{"formula": "InGa4N5", "sg": "I-4m2", "xc": "r²SCAN", "hole mass (harmonic mean over directions) [m_e]": 0.338}
{"formula": "NaBiTi₂O₆ (sodium bismuth titanium oxide)", "sg": "P4mm, no. 99", "xc": "optB88-vdW", "remark": "doubtful", "hole mass (harmonic mean over directions) [m_e]": 1.577}
{"formula": "α-GeSe", "sg": "Pnma, no. 62", "case": "-4.5% axial strain along [001] at fixed cross-section", "xc": "rev-vdW-DF2", "remark": "doubtful: the gap is so narrow that the bands may be inverted", "hole mass (harmonic mean over directions) [m_e]": 0.237}
{"formula": "MgSiO₃", "sg": "Cm, no. 8", "xc": "r²SCAN", "remark": "doubtful", "hole mass (harmonic mean over directions) [m_e]": 1.636}
{"formula": "MgCaNH", "sg": "C2, no. 5", "xc": "PBEsol", "remark": "doubtful", "hole mass (harmonic mean over directions) [m_e]": 1.117}
{"formula": "AlAs (aluminum arsenide)", "case": "(001) biaxial strain, ε∥ = +1%, ε⊥ = 0", "xc": "PBE", "hole mass (harmonic mean over directions) [m_e]": 0.215, "energy relative to the unstrained cell [meV/atom]": 2.128, "mean in-plane stress, positive in tension [GPa]": 1.465}
{"formula": "ordered In₀.₂₅Al₀.₇₅P₀.₅As₀.₅", "sg": "Pmm2, no. 25", "case": "uniaxially strained by +0.8% along [100]", "xc": "r²SCAN", "hole mass (harmonic mean over directions) [m_e]": 0.299, "energy relative to the unstrained cell [meV/atom]": 0.525, "uniaxial stress, positive in tension [GPa]": 0.921}
{"formula": "Zr₃Si₃N₈", "sg": "C2, no. 5", "xc": "revPBE", "remark": "doubtful", "hole mass (harmonic mean over directions) [m_e]": 1.468}